Cs₂KCoH₆ (space group Fm-3m)
functional: GGA-PBEsol
remark: without LO-TO splitting
highest zone-center phonon frequency: 1746 cm-1

SrRu2As2 (space group I4/mmm)
functional: GGA-PBEsol
remark: without LO-TO splitting
highest zone-center phonon frequency: 280 cm-1

V₄AuSnC₂ (space group P-6m2)
functional: PET-OMAD-S (machine-learned potential)
remark: without LO-TO splitting
highest zone-center phonon frequency: 699 cm-1

Sr₅EuMg₂Ag₄ (space group I4/mmm)
functional: r²SCAN
remark: without LO-TO splitting
highest zone-center phonon frequency: 168 cm-1

Cu₂ThSb₂ (space group P-3m1), cell parameters taken from Na₂ThSb₂
functional: HSE
remark: without LO-TO splitting
highest zone-center phonon frequency: 152 cm-1

CaAu₃Si (space group I4mm)
functional: PET-OMat-S (machine-learned potential)
remark: without LO-TO splitting
highest zone-center phonon frequency: 345 cm-1

Na₂LaScSeS₃ (space group Pm), (010) biaxial strain, ε = +1%
functional: r²SCAN
remark: without LO-TO splitting
highest zone-center phonon frequency: 277 cm-1

Nb₃Sc₂Zn (space group P4/mmm), cell parameters taken from Zr₃Sc₂Zn
functional: PET-OMat-S (machine-learned potential)
remark: without LO-TO splitting
highest zone-center phonon frequency: 173 cm-1

SiGe₄C (space group P3m1)
functional: PET-MAD-S 1.6 (machine-learned potential)
remark: without LO-TO splitting
highest zone-center phonon frequency: 639 cm-1

PbZrO₃ (space group P2₁/m), 8 GPa
functional: GGA-PBEsol
remark: without LO-TO splitting
highest zone-center phonon frequency: 668 cm-1

TiCoSi (space group P-62m)
functional: PET-MAD-S 1.6 (machine-learned potential)
remark: without LO-TO splitting
highest zone-center phonon frequency: 440 cm-1

ScInAuAl (space group Pmmm), cell parameters taken from ScInGaAl
functional: PET-MAD-S 1.6 (machine-learned potential)
remark: without LO-TO splitting
highest zone-center phonon frequency: 285 cm-1

VPtS₂Se₂ (space group P3m1)
functional: r2SCAN+D3(BJ)
remark: without LO-TO splitting
highest zone-center phonon frequency: 335 cm-1

Pt₂PdCu₃ (space group P4/mmm)
functional: EAM (force field)
remark: doubtful: it relaxed to a cell whose proportions differ from the given one's by over 8%; without LO-TO splitting
highest zone-center phonon frequency: 241 cm-1

In₄AlP₃Sb₂ (space group Imm2), cell parameters taken from In₄AlAs₃Sb₂
functional: GGA-PBEsol
remark: without LO-TO splitting
highest zone-center phonon frequency: 335 cm-1

LaYMn₂Co₂P₄ (space group C222)
functional: r²SCAN
remark: without LO-TO splitting
highest zone-center phonon frequency: 430 cm-1

BeAg₂GeS₄ (space group I-42m), cell parameters taken from BeAg₂SnS₄
functional: HSE
remark: without LO-TO splitting
highest zone-center phonon frequency: 501 cm-1

FeRh₂In (space group P4/mmm), uniaxially strained by -4.5% along [100]
functional: GGA-PBEsol
remark: without LO-TO splitting
highest zone-center phonon frequency: 234 cm-1

Cu3Au-type TiIr₃
functional: GGA-PBEsol
remark: without LO-TO splitting
highest zone-center phonon frequency: 217 cm-1

Sc₅FePo₆ (space group P-31m)
functional: r²SCAN
remark: not the ground state; without LO-TO splitting
highest zone-center phonon frequency: 196 cm-1

MAX-phase Mo₂GaC, (0001) biaxial strain, ε = +1%
functional: HSE
remark: without LO-TO splitting
highest zone-center phonon frequency: 628 cm-1

PbZn₄S₄Te (space group R3m), cell parameters taken from CdZn₄S₄Te
functional: r²SCAN
remark: without LO-TO splitting
highest zone-center phonon frequency: 371 cm-1

Ta₃Ir₅ (space group Amm2)
functional: GGA-PBEsol
remark: without LO-TO splitting
highest zone-center phonon frequency: 215 cm-1

CoPtB₂ (space group Amm2), cell parameters taken from CoNiB₂
functional: r²SCAN
remark: without LO-TO splitting
highest zone-center phonon frequency: 865 cm-1